Calculations on monoclinic CuTi2O5 (C2/m, no. 12) with r²SCAN+U yield a crystal density of 4.34 g cm⁻³.
Calculations on tetragonal CsLa3Ni8Ge6As2 (P4/mmm, no. 123) with DFT-r2SCAN yield a crystal density of 7.05 g cm⁻³, an energy relative to the most stable decomposition products of 68 meV atom⁻¹, a cohesive energy of 4.57 eV atom⁻¹ and an electronic density of states at the Fermi level N(EF) of 0.67 per eV per atom.
With DFT-r2SCAN, we obtain for Na4Al3HSi3O14 (Cc) a crystal density of 2.34 g cm⁻³, an energy relative to the most stable decomposition products of 31 meV atom⁻¹ and a cohesive energy of 5.50 eV atom⁻¹.
With r²SCAN+rVV10, we obtain for tetragonal Ta2Ir2GaSb (I-42d, no. 122) a crystal density of 13.85 g cm⁻³, an energy relative to the most stable decomposition products of -50 meV atom⁻¹ and a cohesive energy of 6.91 eV atom⁻¹.
With r²SCAN+rVV10, we obtain for KW4N5 (P4/mmm) a crystal density of 10.73 g cm⁻³, an energy relative to the most stable decomposition products of 230 meV atom⁻¹, a cohesive energy of 6.19 eV atom⁻¹ and an electronic density of states at the Fermi level N(EF) of 0.30 per eV per atom.
With DFT-PBEsol, we obtain for trigonal RuRh2 (P-3m1, no. 164) a crystal density of 12.61 g cm⁻³ and an electronic density of states at the Fermi level N(EF) of 1.26 per eV per atom.
Calculations on monoclinic Hf3SnO2(AsO4)4 (Cm, no. 8) with DFT-r2SCAN yield a crystal density of 5.72 g cm⁻³, an energy relative to the most stable decomposition products of 17 meV atom⁻¹ and a cohesive energy of 5.49 eV atom⁻¹.
Experimentally, Ca2Sn (Pnma) has a density of 3.47 g/cm³ (single crystal, 273 K). Calculations on Ca2Sn (Pnma) with DFT-r2SCAN yield a crystal density of 3.45 g cm⁻³, an energy relative to the most stable decomposition products of -64 meV atom⁻¹ and a cohesive energy of 3.24 eV atom⁻¹.
With DFT-r2SCAN, we obtain for triclinic BiNb3O10 (P-1, no. 2) a crystal density of 6.18 g cm⁻³, an energy relative to the most stable decomposition products of 85 meV atom⁻¹ and a cohesive energy of 5.92 eV atom⁻¹.
Calculations on HfTi3N4 (Cmmm) with DFT-r2SCAN yield a crystal density of 7.80 g cm⁻³, an energy relative to the most stable decomposition products of 31 meV atom⁻¹, a cohesive energy of 6.85 eV atom⁻¹ and an electronic density of states at the Fermi level N(EF) of 0.41 per eV per atom.
With DFT-r2SCAN, we obtain for tetragonal Cd4Te3Se (I-42m, no. 121) a crystal density of 5.62 g cm⁻³, an energy relative to the most stable decomposition products of 7 meV atom⁻¹ and a cohesive energy of 2.31 eV atom⁻¹.
With r²SCAN+rVV10, we obtain for Mn2Ta5S10 (C2221) a crystal density of 7.33 g cm⁻³, an energy relative to the most stable decomposition products of -12 meV atom⁻¹, a cohesive energy of 5.95 eV atom⁻¹ and an electronic density of states at the Fermi level N(EF) of 0.22 per eV per atom.